First-principles data

At the DFT-r2SCAN level, Pd5Cu2Ag in I4/mmm shows a plasma frequency of 6.01 eV, an rms electron group velocity at EF of 5.53 ×10⁵ m/s, an interconnect figure of merit ρλ of 8.66 ×10⁻¹⁶ Ω m², a ħω_p,min of 5.49 eV, a largest principal value of ωp of 6.25 eV and a best-axis ρλ of 7.98 ×10⁻¹⁶ Ω m².

At the DFT-r2SCAN level, NbFeSi in Pnma shows a plasma frequency of 2.46 eV, an rms electron group velocity at EF of 2.27 ×10⁵ m/s, an interconnect figure of merit ρλ of 20.0 ×10⁻¹⁶ Ω m², a ħω_p,min of 2.35 eV, a largest principal value of ωp of 2.53 eV and a best-axis ρλ of 18.8 ×10⁻¹⁶ Ω m².

At the DFT-r2SCAN level, SrPd3Cu2 in P6/mmm shows a plasma frequency of 4.01 eV, an rms electron group velocity at EF of 5.61 ×10⁵ m/s, an interconnect figure of merit ρλ of 18.2 ×10⁻¹⁶ Ω m², a ħω_p,min of 3.71 eV, a largest principal value of ωp of 4.55 eV and a best-axis ρλ of 17.4 ×10⁻¹⁶ Ω m².

At the r2SCAN+rVV10 level, Cs5As2Br12 in R-3m shows a plasma frequency of 0.75 eV, an rms electron group velocity at EF of 1.22 ×10⁵ m/s, an interconnect figure of merit ρλ of 117 ×10⁻¹⁶ Ω m², a ħω_p,min of 0.27 eV, a largest principal value of ωp of 0.89 eV and a best-axis ρλ of 83.3 ×10⁻¹⁶ Ω m².